* rutile-type TiO2 with 1 substitutional Mg on the Ti sublattice and 1 vacancy on the O sublattice per 8-formula-unit cell, lowest-energy config. found, (110) film, ε_biaxial = 0%, SG Cm, ideal rutile axes a ≤ b: r2SCAN+rVV10 (remark: not checked against measurements; for one orientation of the dopants; the cell is polar, so this may be a frozen ferroelectric's response; undoped rutile TiO2 comes out much too soft; includes local shifts around the defects) ionic polarisation using formal charges 14.5 μC cm⁻²
* rutile TiO2 supercell (16 formula units) with 1 Hf substituting for Ti, stress-free, space group Fmmm, the ideal rutile cell's axes a ≤ b: r2SCAN+rVV10 (remark: not checked against measurements; functionals disagree on whether it's polar; undoped rutile TiO2 comes out much too soft; includes local shifts around the defects) ionic polarisation using formal charges 0.0 μC cm⁻²
* rutile TiO2 codoped with 1 Zn_Ti and 2 Ta_Ti per 8 f.u., lowest arrangement found, stress-free, space group Immm, the ideal rutile cell's axes a ≤ b: LDA (remark: not checked against measurements; functionals disagree on whether it's polar; undoped rutile TiO2 comes out much too soft; includes local shifts around the defects) ionic polarisation using formal charges 0.0 μC cm⁻²
* rutile-type TiO2 with 2 substitutional Gd on the Ti sublattice and 1 vacancy on the O sublattice per 16-formula-unit cell, most stable of the configurations tested, unstressed P1 structure, axes as in ideal rutile with a ≤ b: PBEsol (remark: not checked against measurements; the rutile cell is partly reconstructed; the rutile cell can't hold a distortion that may lower it; the cell is polar, so this may be a frozen ferroelectric's response; undoped rutile TiO2 comes out much too soft; includes local shifts around the defects) ionic polarisation using formal charges 13.7 μC cm⁻²
* anatase TiO2 with 2 Nd for Ti and 1 O vacancy in 16 formula units, lowest arrangement found, stress-free, space group P1, the ideal anatase cell's axes a ≤ b: PBEsol (remark: not checked against measurements; the cell is polar, so this may be a frozen ferroelectric's response; includes local shifts around the defects) ionic polarisation using formal charges 7.9 μC cm⁻²
* rutile-type TiO2 with 2 substitutional B on the Ti sublattice and 1 vacancy on the O sublattice per 16-formula-unit cell, most stable of the configurations tested, unstressed P1 structure, axes as in ideal rutile with a ≤ b: PBEsol (remark: not checked against measurements; the cell is polar, so this may be a frozen ferroelectric's response; undoped rutile TiO2 comes out much too soft; includes local shifts around the defects) ionic polarisation using formal charges 27.1 μC cm⁻²
* rutile TiO2 with 2 Dy for Ti and 1 O vacancy in 12 formula units, lowest arrangement found, stress-free, space group P1, the ideal rutile cell's axes a ≤ b: PBEsol (remark: not checked against measurements; the rutile cell is partly reconstructed; the rutile cell can't hold a distortion that may lower it; the cell is polar, so this may be a frozen ferroelectric's response; undoped rutile TiO2 comes out much too soft; includes local shifts around the defects) ionic polarisation using formal charges 9.6 μC cm⁻²
* TiO2:Al,F (rutile, 1 Al_Ti + 1 F_O in 8 f.u.), fully strained (110) epilayer on IrO2, lowest-energy configuration sampled, SG Cm, axes as in ideal rutile, a ≤ b: r2SCAN+rVV10 (remark: not checked against measurements; the cell is polar, so this may be a frozen ferroelectric's response; undoped rutile TiO2 comes out much too soft; includes local shifts around the defects) ionic polarisation using formal charges 35.2 μC cm⁻²
* anatase TiO2 with 1 Sn for Ti in 8 formula units, (001) film at +2% biaxial strain, space group P2, the ideal anatase cell's axes a ≤ b: PBEsol (remark: not checked against measurements; functionals disagree on whether it's polar; the cell is polar, so this may be a frozen ferroelectric's response; includes local shifts around the defects) ionic polarisation using formal charges 1.4 μC cm⁻²
* perovskite cell of 8 BaTiO3 units with 4 of its barium atoms replaced by calcium, Pmm2 (No. 25), one unstressed SQS cell, pseudocubic setting with a ≤ b ≤ c: LDA (remark: not checked against measurements; the perovskite cell's tilts and polarity may come from its cation order; the cell is polar, so this may be a frozen ferroelectric's response; includes local shifts around the defects) ionic polarisation using formal charges 32.7 μC cm⁻²
* perovskite-phase SrTiO3 with 1 magnesium substituted for titanium and 1 oxygen vacancy for every 8 formula units, lowest-energy configuration found, zero stress, space group Pm, pseudocubic axes with a ≤ b ≤ c: LDA (remark: not checked against measurements; the cell is polar, so this may be a frozen ferroelectric's response; omits the quantum motion that keeps real SrTiO3 non-polar; includes local shifts around the defects) ionic polarisation using formal charges 4.1 μC cm⁻²
* anatase polymorph of TiO2 with 1 O-site vacancy and substitution of 2 Ti by Dy per 16 formula units, space group P1, fully optimized lattice, most stable atomic arrangement found, axes referred to ideal anatase with a ≤ b: PBEsol (remark: not checked against measurements; the anatase cell is probably only metastable; functionals disagree on whether it's polar; the cell is polar, so this may be a frozen ferroelectric's response; includes local shifts around the defects) ionic polarisation using formal charges 3.3 μC cm⁻²
* rutile-type TiO2 with 2 substitutional Lu on the Ti sublattice and 1 vacancy on the O sublattice per 12-formula-unit cell, most favorable arrangement found, cell and ions relaxed, space group Pm, axes referred to ideal rutile, a ≤ b: r2SCAN+rVV10 (remark: not checked against measurements; the rutile cell can't hold a distortion that may lower it; the cell is polar, so this may be a frozen ferroelectric's response; undoped rutile TiO2 comes out much too soft; includes local shifts around the defects) ionic polarisation using formal charges 8.2 μC cm⁻²
* TiO2 with a rutile-type crystal structure, (100) film strained 50% of the way to the lattice of RuO2, space group Pnn2, the ideal rutile cell's axes: r2SCAN+rVV10 (remark: not checked against measurements; functionals disagree on how polar it is; the cell is polar, so this may be a frozen ferroelectric's response; undoped rutile TiO2 comes out much too soft) ionic polarisation using formal charges 14.7 μC cm⁻²
* rutile TiO2 codoped with 1 La_Ti and 1 Ta_Ti per 8 f.u., most stable of the configurations tested, unstressed P1 structure, axes as in ideal rutile with a ≤ b: r2SCAN+rVV10 (remark: not checked against measurements; the rutile cell is partly reconstructed; the cell is polar, so this may be a frozen ferroelectric's response; undoped rutile TiO2 comes out much too soft; includes local shifts around the defects) ionic polarisation using formal charges 19.0 μC cm⁻²
* a (111) superlattice of perovskite SrTiO3 and CaTiO3, 3 and 1 cation planes in turn, stress-free, space group R3, pseudocubic axes a ≤ b ≤ c: PBEsol (remark: not checked against measurements; functionals disagree on how polar it is; the cell is polar, so this may be a frozen ferroelectric's response; omits the quantum motion that keeps real SrTiO3 non-polar) ionic polarisation using formal charges 20.6 μC cm⁻²